{"compound": "single Co adatom on α-cristobalite SiO2(101) with 4.9 Si-H per nm²", "system": "without surface reaction", "method": "DFT (PBEsol)", "remark": "the same calculation in r2SCAN+rVV10 missed its lab check; rests on an intact structure that is metastable against reacting with the surface", "single-atom adsorption strength relative to the gas-phase atom (higher = more strongly bound) [eV]": 0.42}
{"compound": "single In atom adsorbed on monolayer 1T-PtSe2", "system": "without surface reaction", "method": "rev-vdW-DF2", "remark": "the same calculation in r2SCAN+rVV10 missed its lab check", "single-atom adsorption strength relative to the gas-phase atom (higher = more strongly bound) [eV]": 1.82}